Simulation summary

HSE06 run on rhombohedral Sn₃Si₄Ge₇ [#146], carbon incorporated on the germanium sublattice (C_Ge) (site 2 of 3), 1 in 14 finished: ΔE_sub = 2.25 eV
HSE06 run on tetragonal MgAg₂Sn [#123], aluminum incorporated on the tin sublattice (Al_Sn), 1 in 8 finished: ΔE_sub = 0.12 eV
MS-B86bl run on C40 tungsten disilicide, arsenic incorporated on the tungsten sublattice (As_W), 1 in 9 (remark: doubtful: it includes the strain energy of another functional's geometry) finished: ΔE_sub = 4.19 eV
r²SCAN run on trigonal Pb₆Se₅Te [#164], sodium incorporated on the lead sublattice (Na_Pb) (site 1 of 3), 1 in 18 finished: ΔE_sub = -0.58 eV
r2SCAN+D3(BJ) run on rhombohedral tetraarsenic triselenide (As₄Se₃) [#166], phosphorus incorporated on the arsenic sublattice (P_As) (3-fold site), 1 in 28 (remark: doubtful: it includes the strain energy of another functional's geometry) finished: ΔE_sub = 0.27 eV
PET-OMAD-S+D3(BJ) (machine-learned potential) run on tetragonal CuIn₂PSe₂ [#119], cadmium incorporated on the copper sublattice (Cd_Cu), 1 in 5 finished: ΔE_sub = -0.32 eV
PBEsol run on monoclinic Cs₄HClBr₂ [#10], sulfur incorporated on the chlorine sublattice (S_Cl), 1 in 4 finished: ΔE_sub = 3.29 eV
HSE06 run on Zr3Ge2 [P4/mbm], Hf substituting for Zr (4-fold site), 1 in 18 finished: ΔE_sub = 0.17 eV
r²SCAN run on wolframite-type magnesium molybdate, lead incorporated on the magnesium sublattice (Pb_Mg), 1 in 4 finished: ΔE_sub = 4.64 eV
PBEsol run on orthorhombic CdZn₅Se₆ [#21], gallium incorporated on the zinc sublattice (Ga_Zn) (site 1 of 3), 1 in 10 (remark: doubtful: it relaxed to a cell whose proportions differ from the given one's by over 8%) finished: ΔE_sub = 1.12 eV
r2SCAN+D3(BJ) run on ZnGeO3 [Pnma], Mg substituting for Ge, 1 in 8 (remark: doubtful: it includes the strain energy of another functional's geometry) finished: ΔE_sub = 1.42 eV
PBEsol run on trigonal Ca₃Ag₂Zn₂P₄ [#164], lanthanum incorporated on the calcium sublattice (La_Ca) (next to 3 Ag, 6 P and 3 Zn), 1 in 9 finished: ΔE_sub = -0.15 eV